## CrRbGeS3 (space group P2_1/m, no. 11)
DFT (r2SCAN) results
electron band mass: 1.10 m₀

## NaCa4B3O9 (space group Ama2, no. 40)
DFT (r2SCAN) results
electron band mass: 0.59 m₀